DFT results

DFT-r2SCAN gives HfZrRhCu [Amm2, #38] a states at Fermi level with spin-orbit coupling of 0.80 per eV per atom and a cohesive energy with spin-orbit coupling of 5.71 eV/atom.

DFT-r2SCAN gives Sc<sub>4</sub>HfAg<sub>3</sub> [P4/mmm, #123] a states at Fermi level with spin-orbit coupling of 0.86 per eV per atom.